rVV10 predicts that a neutral Cl interstitial in WCl4 (C2/m) (40-atom cell) (remark: doubtful: the moment doesn't fit the electron count, so bands are partly filled on this k-mesh) has a total spin moment per cell of 0.750 Bohr magnetons and a highest spin magnetic moment among all atomic sites of 0.176 Bohr magnetons.
vdW-DF3-opt1 predicts that ordered In0.5Ga0.5S (010) (P2_1/m) (5.5 Å film) has a valence band maximum below the vacuum level of 5.35 eV.
DFT-HSE06 gives the Br_S defect (site 1 of 2) in Pb7S3Se4 (C2/m) (1 in 9) an energy of substitution of 0.10 eV.
DFT-PBEsol gives Cu5PdAu6In4 (Fmmm) a ΔHf of -0.13 eV per atom.
DFT-PBEsol predicts that IrCo7Si8 (R3) has a density of states within about 0.4 eV of the Fermi energy of 0.431 states/eV per atom.
DFT-HSE06 gives a slab cut parallel to the (001) plane of Zr3As2 (about 10 Å thick, with Ta for the outermost Zr) a density of states within about 0.2 eV of the Fermi energy of 0.479 states/eV per atom.
HSE12 predicts that a (111) film of Fr2PtI6 (about 13 Å thick (on the ordered crystal's own axes)) has a valence band maximum below the vacuum level of 6.21 eV.
WC predicts that the neutral Vac_P defect (site 4 of 5) in In5GaP5As (Pmm2) (24-atom cell, from the pure elements) (remark: doubtful: it includes the strain energy of another functional's geometry) has a formation enthalpy of 2.53 eV.
DFT-r2SCAN gives the neutral Ga_Y defect (next to 4 Cu, 1 Ga and 3 Zn) in Y4Cu2ZnGa (R-3m) (32-atom cell, from the pure elements) a formation enthalpy of 0.76 eV.
DFT-HSE06 predicts that AuCu2GaS4 (I-42m) has a density of states within about 0.4 eV of the Fermi energy of 0.465 states/eV per atom.
DFT-PBEsol gives Sr2Ag3Zn4Sn (P-4m2) (remark: doubtful: it relaxed to a cell whose proportions differ from the given one's by over 8%) a density of states within about 0.4 eV of the Fermi energy of 0.451 states/eV per atom.
PET-MAD-S 1.6 (machine-learned potential) gives IrSn2Pb2 (Pnc2) a Hill shear modulus of 24.35 GPa, a VRH-averaged elastic modulus E of 62.59 GPa, an ω_max(Γ) of the simulation cell of 147.8 cm⁻¹, an E_mix (ref. IrSn4 and IrPb4, both P4/nbm) of 20.04 meV atom⁻¹, a Poisson's ratio (Voigt–Reuss–Hill average) of 0.285 and a longitudinal sound velocity vl (polycrystalline) of 2.706 km/s.
HLE17 predicts that Mg4Ag5Bi (110) (P4/mmm) (7.1 Å film) has an E_vac − EF of 4.39 eV.
r2SCAN+D3(BJ)-ATM predicts that CsKPdH4 (100) (I-4m2) (6.1 Å film) (remark: doubtful: it includes the strain energy of another functional's geometry) has a surface energy of 0.19 J/m2.
DFT-r2SCAN gives MgTiZn6 (P4/mmm) a density of states within about 0.4 eV of the Fermi energy of 0.504 states/eV per atom.
PET-MAD-S 1.6+D3(BJ) (machine-learned potential) gives ordered Hf0.6Ti0.4S2 (C2/m) a ΔHf of -1.77 eV per atom.
DFT-r2SCAN predicts that YTiPt (P-62m) has a ΔHf of -0.89 eV per atom.
DFT-PBEsol gives a neutral As-on-Al antisite (next to 1 As and 3 P) in In4Al4P3As5 (Cm) (32-atom cell, from the pure elements) a formation enthalpy of 2.28 eV.
PET-MAD-S 1.6 (machine-learned potential) predicts that Ti3InAl2 (P4/mmm) has a Hill shear modulus of 63.42 GPa, a VRH-averaged elastic modulus E of 158.6 GPa, a second-order elastic constant C11 of 200.7 GPa, a second-order elastic constant C12 of 40.02 GPa, a second-order elastic constant C13 of 80.32 GPa and a second-order elastic constant C33 of 151.9 GPa.
PET-OMat-S (machine-learned potential) predicts that Mn4FePtNi4 (P4/m) has a ΔHf of -0.09 eV per atom.
DFT (LDA) gives LaRhNiSnAs (100) (P4/nmm) (4.3 Å film) a density of states within about 0.2 eV of the Fermi energy of 0.722 states/eV per atom.
DFT-r2SCAN predicts that La3RhIn3Sn2 (10-10) (P-62m) (6.6 Å film) has an E_vac − EF of 3.48 eV.
SevenNet-l3i5 (machine-learned potential) predicts that the neutral Vac_Si defect in CaPd2SiP (I4mm) (25-atom cell, from the pure elements) has a formation enthalpy of 1.37 eV.
DFT-HSE06 gives ordered W0.2Mo0.8Rh (P4/mmm) a ΔHf of -0.23 eV per atom.